DFT results

Formula	Space group	System	lab value	Theory	Remark	Ionisation energy [eV]
tetragonal Hg2SnSiAs4(100)	I-4	slab thickness = 6.0 Å	-	HISS	-	5.51
rhombohedral BaReF6(11-20)	R-3m	slab thickness = 3.7 Å	-	r²SCAN	-	5.69
orthorhombic Bi2O2S(001)	Pnnm	slab thickness = 9.5 Å	-	r²SCAN	-	4.87
monoclinic BiAs3Se6(010)	P2_1/m	slab thickness = 7.7 Å	-	LDA	-	5.47
cubic RaTe(110)	Fm-3m	slab thickness = 12.6 Å	-	N12-SX	-	4.00
CdHg3Te4	R3m	(11-20) surface, 11.5 Å film	-	HISS	-	5.61
Pb2SnSTe2	P-3m1	(11-20) surface, 4.4 Å film	-	LDA	-	4.79
cubic Na2PdH6(111)	Fm-3m	slab thickness = 8.3 Å	-	WC	-	5.70
MgBiS2Br	C2/m	(100) surface, 18.9 Å film	-	vdW-DF-C09	-	5.26
monoclinic Ga4SiO8(001)	C2/m	slab thickness = 22.6 Å	-	r2SCAN+D3(BJ)	-	6.92
KAuBr3	-	(100) film, about 11 Å thick (on the ordered crystal's own axes)	-	BLYP+D3(BJ)	-	5.25
tetragonal PtTe(101)	P4_2/mmc	slab thickness = 3.4 Å	-	HISS+SOC	-	5.91
NaBeP	P4/nmm	(101) surface, 13.0 Å film	-	HSE	-	4.74
fluorite-type RaF2(110)	-	slab thickness = 6.7 Å	-	r²SCAN	-	6.34
monoclinic AuAlS2(001)	C2/c	slab thickness = 8.8 Å	-	GGA-PBEsol	-	5.68
orthorhombic BaCrO4(001)	Cmcm	slab thickness = 11.9 Å	-	LDA+U	-	6.95
rhombohedral RbGdO2(11-20)	R-3m	slab thickness = 5.3 Å	-	HSE	-	3.64
rhombohedral ScIn3GaN5(11-20)	R3m	slab thickness = 5.2 Å	-	r²SCAN	-	4.83
orthorhombic MgGaNO(100)	Pca2_1	slab thickness = 5.6 Å	-	SOGGA	-	4.99
Ag2ClBr	I-42d	(110) surface, 6.4 Å film	-	GGA-PBEsol	-	6.23
AgCl	R3m	(11-20) surface, 8.4 Å film	AgCl (Fm-3m): ionisation energy 6 eV (photoemission threshold)	HSE	-	7.43
cubic CdO(001)	Pm-3n	slab thickness = 11.4 Å	-	N12	-	5.20
orthorhombic HRhS2	Pmn2_1	sheet, layer count 2	-	LDA	-	5.40
monoclinic Sr3Cd2P4(010)	C2/m	slab thickness = 4.3 Å	-	r²SCAN	-	3.12
K4NaAt5	R-3m	(11-20) surface, 10.0 Å film	-	HSE	-	5.82
rhombohedral Hf3TiS8	R-3m	sheet, layer count 2	-	HSE06+D3	-	6.81
monoclinic PdSnS4	P2/m	sheet, layer number N = 1	-	HSE06+D3	-	6.93
monoclinic La4N2O3(010)	C2/m	slab thickness = 5.5 Å	-	HSE12	-	3.60
tetragonal GaAl2BN4(100)	I-4	slab thickness = 6.3 Å	-	HSE	doubtful: a missing or small moment may come from starting with too little spin, or none	6.14
monoclinic K2HOBr(100)	P2_1/m	slab thickness = 6.3 Å	-	SCAN	-	4.71
hexagonal Al3As2Sb(10-10)	P6_3mc	slab thickness = 10.7 Å	-	HLE16	-	6.00
monoclinic MgBe2Te3(010)	Cc	slab thickness = 12.6 Å	-	r²SCAN	-	5.55